First-principles data

Within r2SCAN, Ta5Pd in Cmmm is found to have a DOS within ~0.4 eV of EF of 0.859 states/eV per atom. La_Sr (18-fold site) in In2Ag9Sr3 in C2/m (substituted fraction x = 1/6) was studied in r2SCAN, where its DOS within ~0.4 eV of EF equals 0.428 states/eV per atom. Within r2SCAN, Cd_Sb (site 3 of 3) in Ni3La4Sb8 in Fmm2 (substituted fraction x = 1/16) is found to have a DOS within ~0.4 eV of EF of 0.549 states/eV per atom. Within optB86b-vdW, Cd substituting for Nb in D022 NbAl3 in I4/mmm (20% Cd) is found to have a DOS within ~0.4 eV of EF of 0.347 states/eV per atom. Within r2SCAN, Sc_Nb (7-fold site) in Nb5Te4 in I4/m (substituted fraction x = 1/15) is found to have a DOS within ~0.4 eV of EF of 0.436 states/eV per atom. Within HSE12s, a neutral Cu vacancy (next to 6 Cu and 6 Zn) in NiCu7Zn4 in P-1 (24-atom cell) is found to have a DOS within ~0.4 eV of EF of 0.240 states/eV per atom. Within r2SCAN, Hf substituting for Ti (6-fold site) in Ti4C3Bi in P63/mmc (12.5% Hf) is found to have a DOS within ~0.4 eV of EF of 0.475 states/eV per atom. Within PBEsol, FeCdGe2O6 in C2/c is found to have a DOS within ~0.4 eV of EF of 0.250 states/eV per atom, a degree of spin polarisation around EF of -91.36 % and a largest local spin magnetic moment μ_spin of 3.634 Bohr magnetons. Neutral H_i in NiHf2Si2 in C2/m (30-atom supercell) was studied in r²SCAN+rVV10 (remark: doubtful: the average over energy may be far from the value at the Fermi level itself, and can even change the other way), where its DOS within ~0.4 eV of EF equals 0.448 states/eV per atom. Mo_Zr in AlV3Zr2 in R-3m (25% Mo-doped) was studied in vdW-DF-cx, where its DOS within ~0.4 eV of EF equals 1.295 states/eV per atom. Within r2SCAN, a neutral Hf vacancy (site 2 of 2) in Hf4Nb2C3N3 in P2/m (24-atom cell) is found to have a DOS within ~0.4 eV of EF of 0.220 states/eV per atom. Zr_V in IrCr3V4 in P4/mmm (substituted fraction x = 1/16) was studied in HSE06, where its DOS within ~0.4 eV of EF equals 0.467 states/eV per atom. A neutral Ta vacancy in Ta2W3Mo2 in C2/m (28-atom cell) was studied in r²SCAN+D3(BJ)-ATM+SOC, where its DOS within ~0.4 eV of EF equals 0.555 states/eV per atom. Within AM05, Fe3Pt2Si2 in C2/m is found to have a DOS within ~0.4 eV of EF of 0.823 states/eV per atom, a degree of spin polarisation around EF of -50.62 % and a largest local spin magnetic moment μ_spin of 2.264 Bohr magnetons. Within HSE06, MgNiSi in P4/nmm is found to have a DOS within ~0.4 eV of EF of 0.377 states/eV per atom. Cl_O in Ti2Sr2AsSbOF2 in I4mm (substituted fraction x = 1/4) was studied in r²SCAN-L, where its DOS within ~0.4 eV of EF equals 0.412 states/eV per atom.